Calculated properties

- a-SiO$_2$ with an OH site density of 4.1 sites/nm², reaction [C4H9O3P]H* + HfI4 → [C4H9O3P]HfI3* + HI at a full inhibitor layer of butylphosphonic acid (bound by BuPO3H2 + OH* → PC4H10O3* + H2O; 3.4 per nm²), less one molecule per cell,, cell footprint 1.45 nm², gas pressure set to 10 Pa: transition-state theory on HSE06-D3(BJ)//r2SCAN+rVV10 (remark: not checked against measurements; from a constrained structure, not a true saddle; one patch of a glass that a learned potential made; the products lie above the transition state; the slab has a lower form; with estimated vibrations) activation energy for reaction out of the adsorbed state from the Arrhenius equation at 250 °C 0.55 eV, log10[k(250 °C)/s⁻¹] for the adsorbed precursor state reacting 7.8, log10 of the reactive sticking probability at 250 °C 0.0